First-principles data

compound, symmetry, system, observed, functional, remark, result
rutile VO2, P42/mnm, "(100) surface, 9.1 Å film", VO2 (P21/c): work function = 4.81 eV, GGA-PBEsol, -, vacuum work function 5.75 eV
ordered Sn₀.₂Si₀.₈C, No. 160, "neutral Cuᵢ center, 30-atom host supercell, chemical potentials taken from the elemental phases", -, LDA, doubtful: it includes the strain energy of another functional's geometry, E_form 4.56 eV